Relaxed structures from a DFT study of these cases:
- an N dangling bond (backed by two Ga and one Al) with S in place of the N near the interface of SiO2 on the polar faces of Al0.25Ga0.75N
- an N dangling bond (backed by two Ga and one Al) near the interface of SiO2 on the polar faces of Al0.25Ga0.75N

They can include metastable forms and reference structures, such as a clean host or a free molecule. Learned potentials proposed many of the starting structures, and made any amorphous part.

A periodic cell (Al20Ga59H5N74O73SSi33, charge +1, net moment 1 μB), relaxed in r2SCAN:
265
Lattice="11.4786 0 0 -0.4415 11.4701 0 0.8757 -0.6175 24.9292" pbc="T T T"
S 1.068 3.393 0.379
N 2.318 8.8 0.445
N 8.496 7.178 0.486
N 4.627 11.054 0.592
N 9.375 4.165 0.683
N 6.241 4.893 0.745
N 3.328 5.736 0.706
N 0.154 6.476 0.699
N 5.438 7.939 0.682
N 1.886 0.371 0.845
N 10.755 9.565 0.839
N 7.778 10.316 0.843
N 10.366 1.095 0.917
N 7.252 1.891 0.865
N 4.193 2.667 0.958
Ga 10.289 7.729 1.228
Ga 4.099 9.287 1.218
Ga 3.742 0.833 1.307
Ga 8.022 5.416 1.258
Ga 1.926 7.017 1.269
Ga 7.225 8.513 1.309
Al 1.066 10.027 1.26
Ga 6.797 0.079 1.355
Ga 9.037 2.385 1.396
Ga 2.917 3.997 1.447
Ga 11.08 4.775 1.36
Al 5.038 6.191 1.374
Al 9.474 10.833 1.437
Al 0.577 1.526 1.493
Ga 5.955 3.16 1.502
N 8.043 5.449 3.248
N 10.282 7.72 3.214
N 4.117 9.22 3.224
N 1.111 9.971 3.193
N 6.784 0.085 3.306
N 3.733 0.846 3.284
N 0.635 1.621 3.336
N 8.99 2.4 3.347
N 11.173 4.692 3.29
N 5.018 6.218 3.278
N 1.983 7.003 3.259
N 7.169 8.48 3.261
N 9.45 10.787 3.313
N 5.928 3.202 3.415
N 2.834 3.994 3.367
Ga 1.967 0.307 3.887
Ga 10.325 1.113 3.942
Ga 4.143 2.639 3.949
Ga 1.044 3.429 3.921
Ga 9.394 4.203 3.93
Al 6.329 4.975 3.925
Al 3.276 5.751 3.917
Ga 0.174 6.487 3.88
Ga 8.525 7.222 3.897
Al 5.435 7.987 3.87
Al 2.392 8.754 3.881
Ga 10.793 9.498 3.863
Ga 7.669 10.268 3.921
Ga 4.583 11.014 3.918
Ga 7.226 1.868 3.97
N 1.95 0.335 5.83
N 6.335 4.972 5.822
N 3.244 5.756 5.817
N 5.426 8.025 5.784
N 2.414 8.737 5.813
N 10.787 9.512 5.816
N 10.328 1.109 5.875
N 7.204 1.836 5.908
N 4.127 2.645 5.888
N 1.006 3.442 5.863
N 9.452 4.212 5.878
N 0.196 6.452 5.855
N 8.535 7.245 5.855
N 7.634 10.307 5.881
N 4.61 11.006 5.888
Ga 2.791 3.955 6.45
Al 11.197 4.695 6.449
Al 1.939 6.983 6.425
Al 6.776 0.084 6.487
Ga 3.712 0.836 6.483
Ga 0.63 1.622 6.469
Ga 8.991 2.395 6.463
Ga 5.91 3.184 6.489
Ga 8.09 5.462 6.517
Ga 5.022 6.247 6.506
Ga 10.315 7.743 6.462
Ga 7.186 8.504 6.5
Al 4.151 9.254 6.454
Ga 1.067 10.027 6.462
Ga 9.443 10.775 6.455
N 11.196 4.669 8.34
N 1.94 6.962 8.33
N 6.773 0.105 8.387
N 3.684 0.885 8.438
N 0.662 1.577 8.417
N 8.989 2.383 8.385
N 5.877 3.225 8.446
N 2.82 3.918 8.39
N 10.29 7.774 8.416
N 4.19 9.231 8.371
N 1.079 10.094 8.43
N 9.453 10.766 8.395
N 8.047 5.444 8.475
N 5.072 6.245 8.504
N 7.146 8.48 8.471
Al 4.128 2.674 8.941
Ga 0.134 6.464 8.941
Ga 2.393 8.761 8.926
Ga 10.325 1.101 8.98
Ga 7.218 1.906 9.028
Ga 1.045 3.387 9.034
Ga 9.429 4.166 9.017
Ga 3.285 5.683 9.031
Ga 7.673 10.282 9.01
Ga 4.571 11.042 9.033
Al 1.97 0.369 9.056
Al 6.329 4.948 9.133
Ga 8.528 7.241 9.103
Ga 10.795 9.539 9.087
Al 5.432 8.007 9.156
N 4.092 2.732 10.78
N 10.31 1.119 10.886
N 9.45 4.102 10.936
N 0.162 6.496 10.873
N 2.373 8.69 10.863
N 7.707 10.29 10.929
N 2.003 0.396 11.007
N 7.264 1.915 10.981
N 0.998 3.311 10.983
N 3.212 5.721 11.021
N 4.542 11.025 11.022
N 6.325 4.93 11.098
N 8.546 7.245 11.052
N 10.843 9.586 11.097
Al 1.889 6.959 11.195
N 5.353 8.079 11.152
Ga 6.799 0.112 11.528
Ga 3.816 1.006 11.525
Ga 11.214 4.677 11.521
Al 0.56 1.539 11.572
Al 9.026 2.365 11.57
Ga 5.826 3.08 11.584
Ga 2.76 3.894 11.649
Ga 1.2 10.06 11.606
Ga 9.44 10.834 11.563
Ga 8.156 5.412 11.655
Ga 10.341 7.744 11.736
Ga 7.221 8.544 11.697
Al 3.953 9.34 11.665
Ga 4.981 6.218 11.806
O 5.067 1.96 13.025
O 2.659 9.776 13.106
O 11.72 0.948 13.187
H 2.774 3.78 13.172
O 6.954 -0.067 13.296
O 9.322 2.135 13.26
O 11.398 5.14 13.261
H 10.515 7.859 13.263
O 8.712 5.219 13.365
O 7.539 8.911 13.463
O 4.994 6.021 13.627
O 9.094 11.036 13.745
Si 10.305 1.081 13.973
Si 7.507 10.407 14.053
Si 10.101 5.228 14.197
Si 5.202 2.265 14.638
O 3.268 7.696 14.563
O 6.385 3.403 14.747
Si 2.998 9.279 14.673
Si 4.129 6.361 14.949
O 4.396 10.035 14.892
O 3.728 2.723 15.124
O 10.085 6.562 15.148
O 10.167 4.005 15.235
O 2.984 5.234 15.228
O 10.63 1.458 15.507
O 5.602 1.011 15.56
O 6.915 10.471 15.568
O 1.156 3.234 15.685
Si 2.69 3.751 15.817
O 7.747 5.594 15.847
O 1.889 9.534 15.817
Si 5.365 10.908 15.852
Si 11.074 2.95 16.028
Si 7.115 4.078 16.044
O 5.021 6.604 16.32
Si 8.931 6.677 16.27
O 8.63 8.274 16.497
O 10.917 9.655 16.634
O 8.132 3.022 16.724
O 5.909 4.288 17.11
Si 0.961 9.382 17.16
Si 9.468 9.397 17.339
O 4.861 10.554 17.337
O 2.988 3.784 17.381
O 10.617 3.066 17.586
Si 5.571 5.78 17.646
O 8.613 10.753 17.613
O 9.453 6.176 17.719
O 1.055 7.916 17.89
Si 9.054 2.973 18.071
O 1.435 10.514 18.239
O 6.909 6.294 18.458
Si 3.123 4.612 18.741
O 4.378 5.644 18.717
O 9.861 8.907 18.836
Si 5.357 -0.455 18.887
Si 8.462 0.041 18.944
O 8.862 1.594 18.866
Si 8.414 5.787 18.907
O 1.812 5.533 18.958
O 6.886 -0.067 19.139
O 4.476 0.897 19.092
O 8.556 4.174 19.054
Si 1.366 7.058 19.259
Si 1.674 -0.383 19.76
O 3.384 3.434 19.804
O 4.444 9.74 19.791
O 2.08 1.172 19.936
O 2.593 7.814 19.989
Si 3.559 1.851 20.051
Si 9.937 9.839 20.174
O 11.176 10.864 20.171
O 8.889 6.503 20.269
O 11.562 6.889 20.255
O 8.64 10.783 20.255
Si 3.259 9.1 20.702
O 2.139 10.264 20.816
Si 10.173 7.127 21.041
O 10.024 8.718 21.315
O 4.299 1.867 21.488
O 5.84 -0.233 22.078
O 3.657 8.64 22.216
Si 5.216 1.159 22.576
O 10.095 6.466 22.55
O 5.357 4.178 23.216
O 1.553 7.302 23.226
O 6.151 8.647 23.15
O 1.543 0.717 23.324
O 6.409 1.96 23.345
O 11.451 4.311 23.256
O 2.779 4.781 23.265
O 10.224 1.907 23.407
O 8.784 4.081 23.353
O 7.408 6.241 23.398
O 4.715 6.61 23.52
Si 2.726 8.335 23.532
Ga 6.018 10.376 23.545
O 8.201 -0.552 23.576
O 8.71 8.328 23.568
O 10.331 10.328 23.61
O 4.139 0.608 23.724
Ga 7.035 3.755 23.724
Ga 1.191 5.565 23.664
Si 8.964 6.748 23.672
O 2.038 9.803 23.689
Ga 11.309 0.566 23.849
Si 10.216 3.459 23.787
Si 4.214 5.089 23.829
Si 6.174 7.247 23.833
Si 2.715 -0.104 23.998
Si 8.859 9.855 23.997
H 11.573 9.041 24.747
H 8.101 1.242 24.769
H 5.14 2.1 24.872

A periodic cell (Al20Ga59H5N74O73SSi33, charge +2), relaxed in r2SCAN:
265
Lattice="11.4786 0 0 -0.4415 11.4701 0 0.8757 -0.6175 24.9292" pbc="T T T"
S 1.068 3.392 0.389
N 2.321 8.798 0.447
N 8.498 7.173 0.486
N 4.631 11.051 0.592
N 9.376 4.161 0.691
N 6.241 4.889 0.747
N 3.33 5.735 0.711
N 0.155 6.476 0.703
N 5.439 7.935 0.683
N 1.893 0.366 0.849
N 10.758 9.561 0.843
N 7.781 10.311 0.845
N 10.368 1.09 0.923
N 7.255 1.887 0.869
N 4.198 2.664 0.959
Ga 10.286 7.727 1.226
Ga 4.103 9.286 1.216
Ga 3.749 0.829 1.304
Ga 8.021 5.414 1.254
Ga 1.93 7.017 1.269
Ga 7.226 8.508 1.305
Al 1.069 10.022 1.26
Ga 6.8 0.073 1.353
Ga 9.04 2.379 1.396
Ga 2.928 3.996 1.446
Ga 11.077 4.777 1.359
Al 5.042 6.19 1.375
Al 9.476 10.826 1.436
Al 0.581 1.515 1.492
Ga 5.96 3.156 1.503
N 10.285 7.717 3.216
N 4.119 9.219 3.226
N 1.114 9.97 3.196
N 6.787 0.081 3.309
N 3.736 0.844 3.286
N 0.637 1.62 3.339
N 11.178 4.69 3.294
N 8.046 5.446 3.251
N 5.021 6.216 3.281
N 1.985 7.002 3.262
N 7.172 8.477 3.262
N 9.454 10.784 3.316
N 8.994 2.396 3.352
N 5.931 3.199 3.418
N 2.837 3.991 3.368
Ga 1.973 0.302 3.885
Ga 10.328 1.108 3.941
Ga 4.147 2.635 3.948
Ga 1.05 3.426 3.92
Ga 9.396 4.201 3.928
Al 6.331 4.973 3.925
Al 3.28 5.751 3.916
Ga 0.179 6.488 3.879
Ga 8.527 7.219 3.895
Al 5.438 7.985 3.87
Al 2.397 8.752 3.882
Ga 10.798 9.494 3.862
Ga 7.671 10.263 3.919
Ga 4.586 11.01 3.917
Ga 7.227 1.863 3.968
N 1.952 0.335 5.833
N 6.338 4.971 5.825
N 3.246 5.755 5.819
N 5.428 8.025 5.786
N 2.416 8.738 5.816
N 10.789 9.511 5.819
N 10.332 1.107 5.878
N 7.207 1.835 5.91
N 4.13 2.645 5.89
N 1.01 3.442 5.865
N 9.456 4.21 5.881
N 0.198 6.452 5.858
N 8.538 7.245 5.857
N 7.638 10.305 5.883
N 4.611 11.006 5.889
Ga 2.797 3.956 6.448
Al 11.201 4.696 6.447
Al 1.942 6.985 6.425
Al 6.777 0.082 6.486
Ga 3.716 0.836 6.482
Ga 0.633 1.622 6.47
Ga 8.992 2.393 6.461
Ga 5.913 3.184 6.488
Ga 8.092 5.462 6.515
Ga 5.024 6.247 6.506
Ga 10.317 7.743 6.461
Ga 7.186 8.503 6.499
Al 4.153 9.254 6.456
Ga 1.07 10.026 6.463
Ga 9.444 10.772 6.454
N 11.199 4.672 8.342
N 1.94 6.964 8.334
N 6.775 0.104 8.388
N 3.686 0.887 8.44
N 0.663 1.579 8.42
N 8.991 2.383 8.385
N 5.878 3.225 8.447
N 2.821 3.92 8.392
N 10.291 7.777 8.421
N 4.19 9.232 8.374
N 1.078 10.096 8.434
N 9.455 10.766 8.398
N 8.049 5.446 8.474
N 5.072 6.247 8.505
N 7.147 8.481 8.473
Al 4.13 2.673 8.941
Ga 0.137 6.466 8.941
Ga 2.395 8.764 8.932
Ga 10.327 1.1 8.982
Ga 7.219 1.906 9.028
Ga 1.048 3.388 9.03
Ga 9.431 4.166 9.016
Ga 3.287 5.687 9.031
Ga 7.674 10.283 9.014
Ga 4.572 11.042 9.036
Al 1.974 0.37 9.061
Al 6.329 4.949 9.133
Ga 8.529 7.241 9.101
Ga 10.799 9.542 9.093
Al 5.431 8.009 9.16
N 4.088 2.739 10.783
N 10.309 1.121 10.886
N 9.449 4.105 10.931
N 0.156 6.505 10.877
N 2.371 8.694 10.867
N 7.707 10.293 10.931
N 2.004 0.402 11.01
N 7.263 1.918 10.979
N 0.993 3.316 10.984
N 3.208 5.724 11.024
N 4.54 11.029 11.023
N 6.324 4.932 11.096
N 8.542 7.251 11.053
N 10.843 9.592 11.112
Al 1.887 6.966 11.206
N 5.352 8.082 11.155
Ga 6.796 0.115 11.529
Ga 3.817 1.009 11.537
Ga 11.207 4.681 11.522
Al 0.56 1.539 11.574
Al 9.024 2.369 11.571
Ga 5.828 3.085 11.588
Ga 2.758 3.902 11.633
Ga 1.206 10.069 11.624
Ga 9.435 10.84 11.585
Ga 8.152 5.41 11.657
Ga 10.333 7.749 11.727
Ga 7.215 8.549 11.702
Al 3.952 9.345 11.671
Ga 4.982 6.221 11.811
O 5.063 1.956 13.017
O 2.648 9.794 13.105
O 11.716 0.944 13.185
H 2.74 3.778 13.167
O 6.953 -0.058 13.296
O 9.325 2.143 13.258
O 11.398 5.147 13.258
H 10.479 7.864 13.268
O 8.712 5.224 13.361
O 7.537 8.922 13.464
O 4.993 6.01 13.625
O 9.091 11.043 13.741
Si 10.304 1.088 13.976
Si 7.501 10.416 14.062
Si 10.098 5.231 14.195
O 3.268 7.7 14.526
Si 5.195 2.269 14.634
O 6.381 3.402 14.735
Si 2.996 9.282 14.671
Si 4.121 6.365 14.941
O 4.399 10.033 14.878
O 3.716 2.739 15.095
O 10.085 6.571 15.138
O 10.166 4.013 15.235
O 2.968 5.242 15.211
O 10.628 1.465 15.507
O 5.58 1.013 15.556
O 6.907 10.484 15.572
O 1.151 3.24 15.687
Si 2.683 3.76 15.813
O 7.745 5.601 15.831
O 1.896 9.526 15.821
Si 5.351 10.912 15.853
Si 11.071 2.956 16.035
Si 7.11 4.085 16.032
O 5.004 6.613 16.314
Si 8.925 6.684 16.264
O 8.632 8.282 16.485
O 10.926 9.649 16.628
O 8.127 3.029 16.713
O 5.901 4.299 17.092
Si 0.966 9.377 17.164
Si 9.475 9.4 17.334
O 4.837 10.554 17.331
O 2.999 3.792 17.371
O 10.607 3.073 17.588
Si 5.564 5.787 17.639
O 8.626 10.759 17.603
O 9.448 6.179 17.709
O 1.06 7.91 17.891
Si 9.041 2.977 18.067
O 1.437 10.51 18.243
O 6.906 6.303 18.442
Si 3.126 4.611 18.74
O 4.378 5.646 18.715
O 9.864 8.907 18.831
Si 5.354 -0.463 18.885
Si 8.463 0.04 18.933
O 8.847 1.597 18.857
Si 8.407 5.791 18.899
O 8.542 4.179 19.047
O 1.812 5.527 18.96
O 6.888 -0.088 19.118
O 4.481 0.892 19.102
Si 1.366 7.053 19.261
Si 1.676 -0.386 19.764
O 3.388 3.429 19.797
O 4.444 9.73 19.788
O 2.083 1.169 19.942
O 2.59 7.807 19.999
Si 3.561 1.847 20.055
Si 9.936 9.838 20.171
O 8.643 10.787 20.246
O 11.18 10.858 20.178
O 8.883 6.504 20.262
O 11.559 6.886 20.254
Si 3.26 9.096 20.701
O 2.143 10.263 20.821
Si 10.168 7.126 21.034
O 10.016 8.716 21.312
O 4.298 1.87 21.495
O 5.842 -0.233 22.071
O 3.66 8.642 22.221
O 10.093 6.459 22.545
Si 5.221 1.158 22.575
O 5.356 4.175 23.219
O 1.56 7.296 23.229
O 6.152 8.645 23.152
O 1.549 0.728 23.345
O 11.455 4.302 23.268
O 2.775 4.764 23.286
O 10.22 1.901 23.418
O 6.412 1.952 23.355
O 8.783 4.08 23.362
O 7.405 6.236 23.398
O 4.709 6.61 23.524
Si 2.73 8.334 23.533
Ga 6.022 10.376 23.535
O 8.207 -0.555 23.578
O 8.712 8.322 23.571
O 10.338 10.321 23.619
O 4.146 0.599 23.727
Ga 7.032 3.744 23.719
Ga 1.187 5.565 23.662
Si 8.963 6.74 23.667
O 2.031 9.799 23.694
Ga 11.308 0.559 23.846
Si 10.213 3.455 23.791
Si 4.218 5.087 23.833
Si 6.173 7.243 23.832
Si 2.724 -0.11 24.002
Si 8.862 9.848 23.997
H 11.577 9.037 24.75
H 8.104 1.238 24.772
H 5.152 2.095 24.873

A periodic cell (Al20Ga59H5N74O73SSi33, charge +3, net moment 1 μB), relaxed in r2SCAN:
265
Lattice="11.4786 0 0 -0.4415 11.4701 0 0.8757 -0.6175 24.9292" pbc="T T T"
S 1.088 3.384 0.381
N 2.329 8.8 0.418
N 8.527 7.195 0.5
N 4.634 11.065 0.575
N 9.403 4.181 0.688
N 3.358 5.735 0.712
N 0.183 6.47 0.694
N 5.45 7.955 0.673
N 1.883 0.358 0.837
N 7.265 1.914 0.836
N 6.293 4.967 0.785
N 10.761 9.565 0.846
N 7.783 10.325 0.838
N 10.367 1.093 0.912
N 4.216 2.675 0.904
Ga 10.325 7.729 1.238
Ga 4.103 9.305 1.212
Ga 6.804 0.101 1.342
Ga 3.745 0.844 1.283
Ga 8.084 5.441 1.312
Ga 1.948 7.018 1.267
Ga 7.24 8.53 1.32
Al 1.073 10.019 1.266
Ga 9.051 2.394 1.396
Ga 2.937 3.99 1.449
Ga 11.115 4.773 1.372
Al 5.048 6.226 1.409
Al 9.48 10.835 1.443
Al 0.579 1.52 1.491
Ga 5.972 3.187 1.456
N 10.302 7.721 3.222
N 4.129 9.229 3.213
N 1.125 9.972 3.194
N 6.795 0.098 3.291
N 3.743 0.857 3.261
N 0.645 1.622 3.332
N 9.004 2.407 3.343
N 11.195 4.696 3.3
N 8.07 5.459 3.274
N 5.031 6.232 3.292
N 2 7.007 3.258
N 7.184 8.487 3.266
N 9.462 10.79 3.317
N 5.942 3.217 3.378
N 2.853 3.996 3.362
Ga 1.981 0.313 3.879
Ga 10.336 1.118 3.942
Ga 4.165 2.644 3.937
Ga 1.064 3.425 3.919
Ga 9.418 4.202 3.939
Al 6.343 4.979 3.922
Al 3.289 5.753 3.919
Ga 0.194 6.489 3.887
Ga 8.545 7.236 3.91
Al 5.448 8.001 3.874
Al 2.408 8.758 3.879
Ga 10.806 9.503 3.867
Ga 7.677 10.283 3.917
Ga 4.594 11.028 3.904
Ga 7.235 1.882 3.956
N 1.963 0.338 5.825
N 6.347 4.972 5.817
N 3.257 5.756 5.817
N 5.437 8.032 5.783
N 2.429 8.741 5.813
N 10.798 9.513 5.827
N 10.341 1.112 5.876
N 7.216 1.843 5.897
N 4.143 2.646 5.877
N 1.022 3.44 5.861
N 9.467 4.21 5.884
N 0.21 6.454 5.872
N 8.549 7.25 5.87
N 7.645 10.315 5.879
N 4.622 11.012 5.876
Ga 2.806 3.952 6.442
Al 11.212 4.686 6.443
Al 1.96 6.987 6.418
Al 4.166 9.263 6.446
Ga 1.084 10.034 6.448
Ga 9.451 10.784 6.446
Al 6.785 0.094 6.478
Ga 3.725 0.841 6.473
Ga 0.643 1.622 6.468
Ga 9.001 2.394 6.461
Ga 5.921 3.184 6.484
Ga 8.1 5.456 6.505
Ga 5.036 6.25 6.495
Ga 10.328 7.746 6.462
Ga 7.193 8.517 6.489
N 11.21 4.657 8.34
N 1.966 6.965 8.33
N 6.785 0.109 8.382
N 3.693 0.883 8.433
N 0.673 1.576 8.423
N 9.001 2.382 8.389
N 5.885 3.22 8.443
N 2.832 3.913 8.386
N 4.203 9.237 8.365
N 1.09 10.098 8.432
N 9.462 10.771 8.399
N 8.052 5.432 8.47
N 5.088 6.249 8.495
N 10.301 7.768 8.456
N 7.149 8.488 8.464
Al 4.137 2.669 8.936
Ga 0.174 6.442 8.882
Ga 2.413 8.771 8.911
Ga 10.336 1.107 8.983
Ga 7.227 1.908 9.023
Ga 1.063 3.382 9.035
Ga 9.439 4.161 9.01
Ga 3.311 5.671 9.017
Ga 8.493 7.226 9.047
Ga 10.811 9.567 9.036
Ga 7.677 10.288 9.003
Ga 4.582 11.048 9.022
Al 1.984 0.375 9.056
Al 6.329 4.941 9.121
Al 5.439 8.01 9.144
N 4.099 2.723 10.776
N 2.394 8.698 10.848
N 10.327 1.106 10.897
N 9.457 4.113 10.937
N 0.208 6.483 10.856
N 7.719 10.285 10.925
N 2.006 0.387 11.012
N 7.279 1.915 10.984
N 1.011 3.315 10.997
N 3.235 5.713 11.009
N 8.528 7.221 11.046
N 4.552 11.025 11.015
N 6.321 4.924 11.088
Al 1.942 6.965 11.151
N 5.373 8.077 11.153
N 10.852 9.552 11.183
Ga 10.326 7.725 11.296
Ga 6.807 0.113 11.515
Ga 3.826 1.002 11.525
Ga 11.224 4.664 11.502
Al 0.576 1.537 11.58
Al 9.044 2.365 11.553
Ga 5.83 3.069 11.573
Ga 8.141 5.369 11.634
Al 3.979 9.34 11.648
Ga 1.24 10.058 11.625
Ga 9.434 10.839 11.58
Ga 2.782 3.889 11.655
Ga 7.222 8.559 11.702
Ga 4.993 6.213 11.803
O 5.063 1.946 13.024
O 2.646 9.764 13.1
O 11.739 0.975 13.208
H 2.804 3.803 13.175
O 11.295 5.295 13.235
O 6.941 -0.102 13.284
O 9.367 2.212 13.257
O 8.596 5.239 13.394
O 7.644 8.914 13.458
O 5.006 6.054 13.631
O 9.092 11.087 13.746
Si 10.318 1.123 13.971
Si 7.518 10.41 14.049
Si 9.992 5.147 14.127
Si 5.182 2.242 14.635
O 3.234 7.687 14.582
Si 2.979 9.273 14.666
O 6.356 3.393 14.763
Si 4.126 6.364 14.945
O 4.378 10.022 14.882
O 3.713 2.699 15.134
O 9.965 6.632 15.12
O 2.985 5.229 15.209
O 10.181 4.09 15.288
H 10.816 7.034 15.354
O 10.611 1.508 15.511
O 5.602 0.993 15.555
O 6.907 10.447 15.556
O 1.146 3.268 15.684
Si 2.694 3.752 15.811
O 7.713 5.588 15.823
O 1.828 9.521 15.778
Si 5.356 10.889 15.841
Si 11.078 2.977 16.053
Si 7.075 4.053 16.059
O 5.011 6.597 16.328
Si 8.752 6.703 16.356
O 8.528 8.293 16.516
O 10.849 9.552 16.57
O 8.139 3.042 16.726
O 5.901 4.289 17.142
Si 0.909 9.355 17.124
Si 9.412 9.416 17.344
O 4.843 10.524 17.32
O 2.992 3.808 17.373
O 10.614 3.099 17.603
O 8.59 10.784 17.603
Si 5.545 5.783 17.663
O 9.426 6.187 17.716
O 1.012 7.874 17.827
Si 9.051 2.981 18.084
O 1.333 10.482 18.207
O 6.913 6.31 18.436
Si 3.105 4.623 18.743
O 4.369 5.65 18.746
O 9.816 8.916 18.828
Si 5.318 -0.435 18.855
Si 8.42 0.065 18.94
O 8.867 1.604 18.873
O 1.794 5.546 18.949
Si 8.4 5.785 18.938
O 4.408 0.905 19.022
O 6.839 0 19.095
O 8.544 4.18 19.064
Si 1.345 7.07 19.234
Si 1.596 -0.383 19.72
O 1.972 1.184 19.796
O 3.343 3.433 19.795
O 4.421 9.78 19.794
O 2.558 7.864 19.939
Si 3.451 1.835 19.962
O 11.539 6.921 20.227
Si 9.873 9.845 20.177
O 8.565 10.771 20.244
O 11.11 10.868 20.166
O 8.881 6.498 20.29
Si 3.222 9.135 20.683
O 2.102 10.307 20.776
Si 10.172 7.142 21.047
O 9.974 8.725 21.312
O 4.088 1.749 21.442
O 5.873 -0.234 22.046
O 3.619 8.667 22.2
Si 5.058 1.067 22.476
O 10.135 6.493 22.561
O 6.278 1.964 23.129
O 6.118 8.638 23.121
O 11.515 4.281 23.241
O 1.58 7.251 23.193
O 1.515 0.716 23.321
O 5.423 4.031 23.319
O 8.88 4.153 23.318
O 2.839 4.718 23.259
O 10.204 1.913 23.425
O 7.437 6.213 23.417
O 4.805 6.506 23.461
Si 2.693 8.336 23.516
Ga 6.01 10.37 23.541
O 8.19 -0.558 23.565
O 8.662 8.317 23.573
O 10.318 10.315 23.592
O 4.104 0.513 23.692
Ga 1.254 5.522 23.666
Si 9.024 6.761 23.697
O 1.948 9.773 23.681
Ga 11.283 0.558 23.848
Si 10.27 3.465 23.796
Ga 7.16 4.201 23.776
Si 4.258 5.024 23.848
Si 6.182 7.259 23.838
Si 2.658 -0.14 23.997
Si 8.85 9.853 23.995
H 8.153 1.267 24.74
H 5.139 2.124 24.818
H 11.579 9.043 24.754
